DFT results

## the reaction CH3C(O)CC(CH)O* → CH2C(O)CC(CH)O* + H* on Mo(110)
rev-vdW-DF2 results
remark: not checked against measurements
reaction energy relative to isolated adsorbed species, without coadsorbate interactions: 0.01 eV

## reaction TiBr* → Ti* + Br* on Si-terminated TiSi(210) (axes b < c < a)
RPBE//rev-vdW-DF2 results
remark: this method puts whole depositions too far uphill
reaction energy relative to isolated adsorbed species, without coadsorbate interactions: 1.06 eV

## a-TiO2 (4.1 OH/nm²), reaction O-H* + Ru(EtCp)(NC4H4) → O-Ru(NC4H4)* + EtCpH (Ru(EtCp)(NC4H4) = (ethylcyclopentadienyl)(pyrrolyl)ruthenium), lateral cell area: 1.46 nm²
r2SCAN+rVV10 results
remark: not checked against measurements; one patch of a glass that a learned potential made
final-state energy with products adsorbed, relative to reactants at infinite separation: -0.08 eV

## cyclo[C(CHC)CCHCHCH]* → cyclo[C(CHC)CCCHCH]* + H* on Ru(0001)
r2SCAN+rVV10//rev-vdW-DF2 results
remark: not checked against measurements
reaction energy relative to isolated adsorbed species, without coadsorbate interactions: -0.11 eV

## cleavage of oxygen from surface-bound MoOBr, with MoBr and O both staying adsorbed, on Mo3Si(110) terminated by silicon
RPBE//rev-vdW-DF2 results
remark: this method puts whole depositions too far uphill
reaction energy relative to isolated adsorbed species, without coadsorbate interactions: 0.29 eV

## surface reaction CH3C(CH2)N_ads → CH3C(CH)N_ads + H_ads on single-crystal Ni(111)
optB88-vdW//rev-vdW-DF2 results
remark: not checked against measurements
reaction energy relative to isolated adsorbed species, without coadsorbate interactions: 0.07 eV

## a-HfO2 (6.7 OH/nm²), reaction CH3O3S* + H2O → MeSO3H + OH* at a full inhibitor layer of methanesulfonic acid (bound by MeSO3H + OH* → CH3SO3* + H2O; 4.2 per nm²), lateral cell area: 1.19 nm²
rev-vdW-DF2//r2SCAN+rVV10 results
remark: r2SCAN+rVV10 missed its lab check on layers' densities and losses; one patch of a glass that a learned potential made
ΔE_rxn (separated reactants → separated products): 0.66 eV

## surface reaction BBB_ads → B2_ads + B_ads on single-crystal Rh(111)
optB88-vdW//rev-vdW-DF2 results
remark: not checked against measurements
reaction energy relative to isolated adsorbed species, without coadsorbate interactions: 0.05 eV

## CHCHCHCHCH(ads) → CHCHCH(ads) + C2H2(ads) on CoSi2(111) with Si termination
r2SCAN+rVV10//rev-vdW-DF2 results
remark: not checked against measurements
reaction energy relative to isolated adsorbed species, without coadsorbate interactions: -0.22 eV

## surface reaction CCCHCHCHCHCHO_ads → CCCHCHCHCHCO_ads + H_ads on single-crystal Cu(111)
r2SCAN+rVV10//rev-vdW-DF2 results
remark: not checked against measurements
reaction energy relative to isolated adsorbed species, without coadsorbate interactions: 0.84 eV

## otherwise adsorbate-free AlAs(110) surface, reaction C2H5* → H* + C2H4(g) (β-hydride elimination; the group's β H atom goes to a surface As atom that is bonded to its site) at two bonded surface atoms (Al-C2H5 and bare As), 1.36 nm² slab cell
RPBE//r2SCAN+rVV10 results
remark: not checked against measurements
reaction energy including product desorption: 1.30 eV
ΔE_rxn (adsorbed products, before desorption): 1.06 eV
energy of desorption of the gaseous product: 0.24 eV

## clean adatom-covered Si(111)-(2×2) surface, reaction PH3(g) → PH2* + H* (dissociative adsorption; PH2 goes to the Si rest atom and H to the Si adatom) at an adatom and the nearest rest atom (bare Si and bare Si), 1.54 nm² slab cell
HSE06-D3(BJ)//r2SCAN+rVV10 results
remark: not checked against measurements
overall reaction energy, from the separated reactants to the product: -2.22 eV